ZnMn2O4 (space group I41/amd) by r2SCAN+U -> computed E_g (direct) 1.56 eV [measured: band gap = 1.7 eV (spinel, p-type)]
MgMn2MoO6 (space group No. 73) by r2SCAN+U -> computed E_g (direct) 0.83 eV
K2[B(OH)3](C4H2O4) (space group No. 19) by HSE06 -> computed E_g (direct) 5.33 eV
Sr2GaSnN3 (space group No. 14) by r2SCAN -> computed E_g (direct) 1.63 eV